formula & symmetry & case & functional & cell length a [Å] & c-axis lattice parameter [Å] & doped-site bond distance d_avg, averaged over the 4 nearest neighbours [Å] & ΔV/V (per-atom volumes) [%] \\
\hline
ordered Ga0.5Al0.5As & P3m1, #156 & Hg at the Ga position (Hg_{Ga}) (site 3 of 3), 1 in 9 & DFT-PBEsol & 4.013 & 19.96 & 2.601 & 0.922 \\